Sr$_{2}$Mg$_{12}$Au$_{7}$ (space group P$\bar{6}$) by r2SCAN => shortest Mg–Au distance 2.67 Å, shortest Sr–Au distance 3.38 Å
Cs$_{3}$In$_{2}$F$_{9}$ (space group P$\bar{3}$m1) by r2SCAN => ⟨V$_{Bader}$⟩(Cs) 33.7 Å3, ⟨V$_{Bader}$⟩(In) 11.3 Å3, ⟨V$_{Bader}$⟩(F) 16.2 Å3
SrNi$_{2}$P$_{4}$ (space group I4/mmm) by r2SCAN => ω$_{p}$ 3.38 eV, Fermi velocity v$_{F}$ (rms) 5.07 ×10⁵ m/s, product of electrical resistivity ρ and carrier mean free path λ 22.8 ×10⁻¹⁶ Ω m², lowest plasma frequency ω$_{p}$ 3.19 eV, largest principal plasma frequency 3.47 eV, ρλ product along the best axis 22.5 ×10⁻¹⁶ Ω m²
Y$_{2}$Au$_{2}$Zn$_{3}$ (space group C2/m) by r2SCAN => ΔH$_{f}$ -0.63 eV/atom